{"compound": "CdSbP", "space_group": "C2", "system": "(100) surface, 4.4 Å film", "method": "MS0", "ionization potential (IP) [eV]": 4.7}